## amorphous In-Ga oxide (In:Ga = 1:1), Ga atom (bonded to 5 O; 3.96 Å from the defect) at interstitial H (charge -1; as H on metal; nearest metals Ga at 1.7 Å, In at 2.0 Å, In at 2.7 Å, Ga at 3.0 Å and In at 3.6 Å)
r2SCAN meta-GGA results
remark: such values missed their lab check; a learned potential made the glass; usually not the lowest form at this charge
⁷¹Ga QCC (C_Q): 19.4 MHz
EFG asymmetry parameter η: 0.50

## amorphous InGaZnO4 of low density (4.75 g/cm³), Ga atom (bonded to 4 O; 3.27 Å from the defect) at an O vacancy (charge +2; the missing O was bonded to 1 In, 1 Ga and 1 Zn; nearest metals Zn at 1.7 Å, In at 2.3 Å, Ga at 2.3 Å, Ga at 3.3 Å and Zn at 3.5 Å)
r2SCAN meta-GGA results
remark: such values missed their lab check; a learned potential made the glass
⁷¹Ga QCC (C_Q): 21.5 MHz
EFG asymmetry parameter η: 0.52

## a-InGaZnO (In:Ga:Zn = 2:2:1), Ga atom (bonded to 5 O at 1.87 to 2.12 Å), non-defective cell, melt-quench realization 6
r2SCAN meta-GGA results
remark: such values missed their lab check; a learned potential made the glass
⁷¹Ga QCC (C_Q): 16.1 MHz
EFG asymmetry parameter η: 0.83

## a-InGaZnO (In:Ga:Zn = 3:1:2), Ga atom (bonded to 4 O; 3.53 Å from the defect) at an O vacancy holding one H (charge +1; as H on metal; the missing O was bonded to 2 In, 1 Ga and 1 Zn; nearest metals Zn at 1.8 Å, In at 2.0 Å, In at 2.1 Å, Ga at 2.8 Å and Ga at 3.5 Å)
LAK on r2SCAN geometries results
remark: such values missed their lab check; a learned potential made the glass
⁷¹Ga QCC (C_Q): 18.8 MHz

## a-InGaZnO (In:Ga:Zn = 1:2:1), Ga atom (bonded to 4 O; 3.76 Å from the defect) at an O vacancy (charge +2; the missing O was bonded to 2 Ga and 1 Zn; nearest metals Zn at 2.1 Å, Ga at 2.7 Å, Ga at 2.9 Å, Ga at 3.3 Å and Ga at 3.3 Å)
r2SCAN meta-GGA results
remark: such values missed their lab check; a learned potential made the glass; includes a lasting rearrangement of the glass
⁷¹Ga QCC (C_Q): -10.6 MHz
EFG asymmetry parameter η: 0.41

## a-InGaZnO (In:Ga:Zn = 1:1:2), Ga atom (bonded to 4 O at 1.75 to 1.94 Å), non-defective cell, melt-quench realization 6
LAK on r2SCAN geometries results
remark: such values missed their lab check; a learned potential made the glass
⁷¹Ga QCC (C_Q): -33.4 MHz

## Ga2O3 in the amorphous state, Ga atom (bonded to 4 O at 1.82 to 1.97 Å), non-defective cell, melt-quench realization 2
r2SCAN with semicore states results
remark: such values missed their lab check; a learned potential made the glass
⁷¹Ga QCC (C_Q): 25.8 MHz

## a-Ga-Zn-O (cation ratio Ga:Zn = 1:2), Ga atom (bonded to 4 O; 3.16 Å from the defect) at an O vacancy holding two H (charge 0; as two H on metals; the missing O was bonded to 2 Ga and 1 Zn; nearest metals Ga at 1.8 Å, Zn at 2.0 Å, Zn at 2.5 Å, Zn at 2.6 Å and Zn at 3.5 Å)
HSE06 on r2SCAN geometries results
remark: such values missed their lab check; a learned potential made the glass; includes a lasting rearrangement of the glass
⁷¹Ga QCC (C_Q): 15.5 MHz

## amorphous In-Ga-Zn oxide (In:Ga:Zn = 1:3:6), Ga atom (bonded to 4 O; 2.25 Å from the defect) at interstitial H (charge -1; as H on metal; nearest metals Ga at 1.6 Å, Ga at 2.3 Å, Zn at 2.6 Å, Zn at 3.1 Å and Zn at 3.3 Å)
r2SCAN meta-GGA results
remark: such values missed their lab check; a learned potential made the glass; usually not the lowest form at this charge
⁷¹Ga QCC (C_Q): -21.3 MHz
EFG asymmetry parameter η: 0.55

## amorphous In-Ga oxide (In:Ga = 2:1), Ga atom (bonded to 4 O at 1.83 to 1.93 Å), defect-free, quenched sample 2
LAK on r2SCAN geometries results
remark: such values missed their lab check; a learned potential made the glass; the sign means little, as η is near 1
⁷¹Ga QCC (C_Q): -16.5 MHz

## a-Ga-Zn-O (cation ratio Ga:Zn = 2:1), Ga atom (bonded to 4 O; 2.32 Å from the defect) at an O vacancy holding one H (charge +1; as H on metal; the missing O was bonded to 3 Ga; nearest metals Ga at 1.8 Å, Ga at 2.0 Å, Ga at 2.3 Å, Ga at 3.3 Å and Zn at 3.4 Å)
LAK on r2SCAN geometries results
remark: such values missed their lab check; a learned potential made the glass; the sign means little, as η is near 1
⁷¹Ga QCC (C_Q): 27.2 MHz

## a-InGaZnO (In:Ga:Zn = 4:2:3), Ga atom (neighbours O at 1.79, 1.81, 1.87 and 1.88 Å; nearest metal Ga at 2.94 Å; 2.78 Å from the defect) at interstitial H (charge +1; as a hydroxyl; nearest metals Zn at 2.5 Å, Zn at 2.5 Å, In at 2.5 Å, Ga at 2.8 Å and Ga at 2.8 Å)
HSE06 on r2SCAN geometries results
remark: such values missed their lab check; a learned potential made the glass
⁷¹Ga QCC (C_Q): -22.5 MHz
EFG asymmetry parameter η: 0.83

## amorphous In-Ga-Zn oxide (In:Ga:Zn = 2:1:1), Ga atom (bonded to 5 O; 2.51 Å from the defect) at an O vacancy holding one H (charge +1; as H on metal; the missing O was bonded to 1 In, 1 Ga and 1 Zn; nearest metals Zn at 1.7 Å, In at 2.1 Å, Ga at 2.5 Å, Ga at 3.0 Å and Zn at 3.6 Å)
HSE06 on r2SCAN geometries results
remark: such values missed their lab check; a learned potential made the glass; includes a lasting rearrangement of the glass
⁷¹Ga QCC (C_Q): 11.9 MHz

## a-In-Ga-O (cation ratio In:Ga = 1:2), Ga atom (bonded to 5 O at 1.85 to 2.03 Å), non-defective cell, melt-quench realization 2
r2SCAN with semicore states results
remark: such values missed their lab check; a learned potential made the glass; the sign means little, as η is near 1
⁷¹Ga QCC (C_Q): 10.0 MHz

## a-InGaZnO (In:Ga:Zn = 5:1:6), Ga atom (bonded to 4 O; 3.70 Å from the defect) at an O vacancy holding one H (charge +1; as H on metal; the missing O was bonded to 2 In and 2 Zn; nearest metals Zn at 2.0 Å, In at 2.2 Å, Zn at 2.2 Å, In at 2.3 Å and Ga at 3.7 Å)
HSE06 on r2SCAN geometries results
remark: such values missed their lab check; a learned potential made the glass
⁷¹Ga QCC (C_Q): 35.6 MHz

## a-InGaZnO (In:Ga:Zn = 3:2:1), Ga atom (bonded to 5 O; 2.24 Å from the defect) at an O vacancy (charge +2; the missing O was bonded to 2 In and 2 Ga; nearest metals In at 2.2 Å, Ga at 2.2 Å, Ga at 2.3 Å, In at 2.4 Å and In at 3.0 Å)
HSE06 on r2SCAN geometries results
remark: such values missed their lab check; a learned potential made the glass; includes a lasting rearrangement of the glass
⁷¹Ga QCC (C_Q): 17.0 MHz

## a-InGaZnO (In:Ga:Zn = 1:3:2), Ga atom (bonded to 4 O at 1.81 to 1.91 Å) (the lower in coupling of 2 such), non-defective cell, melt-quench realization 5
LAK on r2SCAN geometries results
remark: such values missed their lab check; a learned potential made the glass
⁷¹Ga QCC (C_Q): -21.0 MHz

## a-InGaZnO (In:Ga:Zn = 2:3:1), Ga atom (bonded to 4 O; to 5 O without the defect; 2.44 Å from the defect) at an O vacancy holding one H (charge +1; as H on metal; the missing O was bonded to 1 In and 2 Ga; nearest metals Ga at 2.0 Å, In at 2.0 Å, Ga at 2.4 Å, Ga at 3.5 Å and Zn at 3.5 Å)
r2SCAN meta-GGA results
remark: such values missed their lab check; a learned potential made the glass; the sign means little, as η is near 1
⁷¹Ga QCC (C_Q): 13.5 MHz
EFG asymmetry parameter η: 0.91

## amorphous Ga-Zn oxide (Ga:Zn = 5:1), Ga atom (bonded to 4 O; to 5 O without the defect; 2.14 Å from the defect) at an O vacancy (charge +2; the missing O was bonded to 4 Ga; nearest metals Ga at 1.9 Å, Ga at 2.1 Å, Ga at 2.2 Å, Ga at 2.4 Å and Ga at 3.6 Å)
r2SCAN meta-GGA results
remark: such values missed their lab check; a learned potential made the glass
⁷¹Ga QCC (C_Q): 14.3 MHz
EFG asymmetry parameter η: 0.64

## a-In-Ga-O (cation ratio In:Ga = 1:5), Ga atom (bonded to 4 O; 2.97 Å from the defect) at an O vacancy (charge 0; the missing O was bonded to 1 In and 3 Ga; nearest metals Ga at 1.3 Å, In at 2.2 Å, Ga at 2.4 Å, Ga at 3.0 Å and In at 3.5 Å)
LAK on r2SCAN geometries results
remark: such values missed their lab check; a learned potential made the glass
⁷¹Ga QCC (C_Q): 13.4 MHz

## a-In-Ga-O (cation ratio In:Ga = 3:1), Ga atom (bonded to 4 O; to 5 O without the defect; 2.22 Å from the defect) at an O vacancy (charge 0; the missing O was bonded to 2 In and 2 Ga; nearest metals Ga at 1.8 Å, In at 1.9 Å, Ga at 2.2 Å, In at 2.7 Å and Ga at 3.3 Å)
HSE06 on r2SCAN geometries results
remark: such values missed their lab check; a learned potential made the glass; it may ionize in a larger cell
⁷¹Ga QCC (C_Q): 34.7 MHz